Compound & Symmetry & Theory & Remark & Highest zone-center phonon frequency [cm-1] \\
\hline
AlIn2MnSr & No. 123 & DFT-PBEsol & not the ground state; doubtful; without LO-TO splitting & 428 \\